{"formula": "Th₂BiSe", "sg": "R-3m", "xc": "r2SCAN+rVV10", "magnetic moment [μB per atom]": 0.00}
{"formula": "Tl₂Ta₂O₇", "sg": "Imma", "xc": "r2SCAN meta-GGA", "magnetic moment [μB per atom]": 0.00}
{"formula": "CaMgMnO₄", "sg": "Pmc2₁", "xc": "r2SCAN+U", "remark": "the magnetic order is undecided", "magnetic moment [μB per atom]": 0.43}
{"formula": "PbPdTe₂F₂", "sg": "R-3m", "xc": "r2SCAN meta-GGA", "magnetic moment [μB per atom]": 0.00}
{"formula": "Zn₃Al₄O₉", "sg": "R3m", "xc": "HSE06 hybrid DFT", "magnetic moment [μB per atom]": 0.00}
{"formula": "Mn₃VN₄", "sg": "Pm-3m", "xc": "r2SCAN meta-GGA", "magnetic moment [μB per atom]": 0.24}
{"formula": "Nb₂Mo₇C₆O₂N₂", "sg": "P-3m1", "xc": "r2SCAN meta-GGA", "magnetic moment [μB per atom]": 0.00}
{"formula": "Cu₄Ga₃AlTe₈", "sg": "P-4m2", "xc": "r2SCAN+rVV10", "magnetic moment [μB per atom]": 0.00}
{"formula": "InAlF4", "sg": "Cmcm", "xc": "r2SCAN meta-GGA", "magnetic moment [μB per atom]": 0.00}
{"formula": "Th₂Mg₃Bi₃", "sg": "P6₃/mcm", "xc": "r2SCAN+rVV10", "magnetic moment [μB per atom]": 0.00}
{"formula": "Ta₄V₁₂Ge₃C₁₂As₃", "sg": "Pmm2", "xc": "r2SCAN meta-GGA", "remark": "the magnetic order is undecided", "magnetic moment [μB per atom]": 0.00}
{"formula": "Na₂Li₇As₃", "sg": "P-3m1", "xc": "optB86b-vdW", "magnetic moment [μB per atom]": 0.00}
{"formula": "TiNb₄S₄", "sg": "Cm", "xc": "r2SCAN meta-GGA", "magnetic moment [μB per atom]": 0.00}
{"formula": "Na₃Ti₈B₁₈", "sg": "P-6m2", "xc": "r2SCAN+rVV10", "magnetic moment [μB per atom]": 0.00}
{"formula": "santarosaite (CuB₂O₄)", "xc": "r2SCAN meta-GGA", "remark": "the magnetic order is undecided", "magnetic moment [μB per atom]": 0.10}
{"formula": "HfGa₂Al", "sg": "P4/mmm", "xc": "r2SCAN meta-GGA", "magnetic moment [μB per atom]": 0.00}
{"formula": "Mg2CuIn8", "sg": "P4/mmm", "xc": "r2SCAN meta-GGA", "magnetic moment [μB per atom]": 0.00}
{"formula": "Y₇Rh₂Te₂", "sg": "Imm2", "xc": "r2SCAN meta-GGA", "magnetic moment [μB per atom]": 0.00}
{"formula": "Ca3SiO5", "sg": "Cm", "xc": "r2SCAN meta-GGA", "magnetic moment [μB per atom]": 0.00}
{"formula": "Cu₂ScGaO₄", "sg": "P2/m", "xc": "HSE06 hybrid DFT", "magnetic moment [μB per atom]": 0.00}
{"formula": "K₄Li₃Tl₂Ga₃F₁₈", "sg": "R-3m", "xc": "r2SCAN meta-GGA", "magnetic moment [μB per atom]": 0.00}
{"formula": "NaCu₃Ti₄O₁₂", "sg": "P-1", "xc": "r2SCAN meta-GGA", "magnetic moment [μB per atom]": 0.00}
{"formula": "Os₃Sb₂S₄", "sg": "P2₁/c", "xc": "r2SCAN+rVV10", "magnetic moment [μB per atom]": 0.00}
{"formula": "Ba2SrBeO4", "sg": "P21/c", "xc": "r2SCAN+rVV10", "magnetic moment [μB per atom]": 0.00}
{"formula": "Hf₄TaGe₃", "sg": "I4/mcm", "xc": "DFT (PBEsol)", "magnetic moment [μB per atom]": 0.00}
{"formula": "Ca₁₂Si₃O₁₆(OH)₄", "sg": "P4/n", "xc": "DFT (PBEsol)", "magnetic moment [μB per atom]": 0.00}
{"formula": "GdCuHg₆Cd₈Te₈Se₈", "sg": "Pm", "xc": "r2SCAN+rVV10", "remark": "the magnetic order is undecided", "magnetic moment [μB per atom]": 0.22}
{"formula": "CsHTe", "sg": "Pnna", "xc": "HSE06 hybrid DFT", "magnetic moment [μB per atom]": 0.00}
{"formula": "Zr₄C₃", "sg": "I4₁32", "xc": "r2SCAN meta-GGA", "magnetic moment [μB per atom]": 0.00}
{"formula": "TbFeSi2", "sg": "P21/m", "xc": "r2SCAN meta-GGA", "remark": "4f moments left out", "magnetic moment [μB per atom]": 0.00}
{"formula": "CuAu", "sg": "Pmma", "xc": "r2SCAN meta-GGA", "magnetic moment [μB per atom]": 0.00}
{"formula": "Ti2BC", "sg": "Cmcm", "xc": "r2SCAN meta-GGA", "magnetic moment [μB per atom]": 0.00}